Computed values

compound & space group & experiment & method & result \\
\hline
chromium(III) fluoride (CrF3) & No. 62 & CrF3 (R-3c): bulk modulus 29.2 GPa & r2SCAN+U & bulk modulus 27 GPa \\
Sc3Ga5O12 & No. 230 & - & DFT (r2SCAN) & volume 10.7 Å³/atom \\
Ba3Zn2O5 & No. 63 & - & DFT (r2SCAN) & net moment 0.00 μB/atom \\
Sc2WTe5 & No. 12 & - & r2SCAN+rVV10 & volume 28.4 Å³/atom \\
Co3Rh4Pt & No. 166 & - & DFT (r2SCAN) & volume 13.2 Å³/atom \\
CsHgBi & No. 11 & - & DFT (r2SCAN) & volume 46.8 Å³/atom \\
KBa2SrCrTiRu2O12 & No. 160 & - & DFT (r2SCAN) & density 5.75 g/cm³; energy above competing phases 34 meV/atom; cohesive energy 5.49 eV/atom \\
Ga2Sn2O3 & No. 147 & - & r2SCAN+rVV10 & volume 18.0 Å³/atom \\
TiSn3O5 & P21/c & - & r2SCAN+rVV10 & density 5.81 g/cm³; energy above competing phases 66 meV/atom; cohesive energy 5.32 eV/atom; states at Fermi level 0.01 per eV per atom \\
HfMnAl & No. 74 & - & DFT (r2SCAN) & largest atomic moment 3.25 μB; magnetisation 0.00 T; size of the spin polarisation at Fermi level 0.00 %; lead of parallel spins over the best other order -9 meV per magnetic atom \\
La2Cr2B3 & No. 51 & - & DFT (r2SCAN) & density 5.16 g/cm³; energy above competing phases 409 meV/atom; cohesive energy 4.72 eV/atom; states at Fermi level 0.37 per eV per atom \\
BeAlAsTe & No. 156 & - & hybrid DFT (HSE06) & computed band gap 2.47 eV \\